crystal; system; theory; remark; result
a-Si3N4 with 4.3 NH2/nm² and 4.3 NH/nm²; "reaction [C5H7O2]* + MoOF4 → F* + [C5H7O2]MoOF3 at a full inhibitor layer of acetylacetone (enol) (bound by Hacac + NH2* → C5H7O2* + NH3; 3.4 per nm²), 10 Pa gas pressure, 1.16 nm² cell"; transition-state theory on rev-vdW-DF2//r²SCAN+rVV10; "not checked against measurements; its edge-sharing tetrahedra may be unusually reactive; one patch of a glass that a learned potential made; the slab has a lower form; with estimated vibrations"; log10 of the rate constant of the reaction from the adsorbed state in s⁻¹ (400 °C) -11.3
free pair of neutral silver and hafnium atoms; in the lowest electronic state located; scalar-relativistic r²SCAN; -; "energy of the next electron configuration found above the lowest (0.4 Å apart) 0.07 eV; energy of the next electron configuration found above the lowest (0.45 Å apart) 0.71 eV; energy of the next electron configuration found above the lowest (0.6 Å apart) 0.32 eV; energy of the next electron configuration found above the lowest (0.7 Å apart) 0.24 eV; energy of the next electron configuration found above the lowest (0.8 Å apart) 0.18 eV; energy of the next electron configuration found above the lowest (0.9 Å apart) 0.80 eV"
amorphous TiO2 with 4.1×10¹⁴ OH/cm²; "reaction O-H* + MoCl5 → O-MoCl4* + HCl at a full inhibitor layer of aniline (bound by aniline + OH* → C6H6N* + H2O; 2.7 per nm²), less one molecule per cell,, A = 1.46 nm² per cell"; optB88-vdW//r²SCAN+rVV10; "not checked against measurements; from a constrained structure, not a true saddle; its electronic state is in doubt; one patch of a glass that a learned potential made; the products lie above the transition state"; "transition-state energy (relative to the separated reactants) -1.12 eV; shift of the transition-state energy by the inhibitor (inhibited less uninhibited surface, each at its best site) -0.22 eV"
dissociative electron attachment to gas-phase ReO2F2 yielding ReO2F⁻ + F; -; r²SCAN-D4//ωB97X-D3(BJ); not checked against measurements; thermochemical threshold energy at 0 K 2.41 eV
single Ni adatom on a free-standing pristine 1H-WS2 monolayer; initial adsorption site, periodic layer of 81 atoms per supercell; r²SCAN+rVV10; -; "highest filled level relative to the vacuum (on the atom's side) -5.57 eV; lowest empty level relative to the vacuum (on the atom's side) -3.83 eV"
aqueous-phase [Ca(NH3)(H2O)7]2+; eight-coordinate square antiprism, spin singlet; ωB97M-V/SMD//B3LYP-D4 with no outer waters; -; "HOMO energy -11.086 eV; LUMO energy (may be a diffuse state) 0.305 eV; continuum solvation energy -799.6 kJ/mol; dipole moment (about the center of mass) 2.28 D"
the gas-phase reaction TiBr(OMe)3 → Ti(OMe)3 + Br; -; a collision-limit estimate on PBE0-D3(BJ); not checked against measurements; "log10 of an upper bound on the high-pressure rate constant in s⁻¹ (200 °C) -19.9; log10 of an upper bound on the high-pressure rate constant in s⁻¹ (300 °C) -13.2; log10 of an upper bound on the high-pressure rate constant in s⁻¹ (400 °C) -8.4"
gas-phase reaction GaMe2Cl + H2O → GaMe2(OH) + HCl; -; CCSD(T)//PBE0-D3(BJ); not checked against measurements; reaction enthalpy at 298 K 61.6 kJ/mol